Calculated properties

formula	symmetry	theory	volume [Å³ per atom]
Ni11Si5	#221	r2SCAN+rVV10	10.5